DFT results

1. SrCaBiI (R3m): HSE electron effective mass 0.19 m_e
2. BiSb₃S₄TeSe (Cm): LDA electron effective mass 0.45 m_e
3. ordered Mg₀.₂₅Zn₀.₇₅S₀.₅Te₀.₅ (R3m): r²SCAN electron effective mass 0.18 m_e
4. ordered Mg₀.₂₅Cd₀.₇₅Se₀.₂₅Te₀.₇₅ (Pm): optB88-vdW electron effective mass 0.08 m_e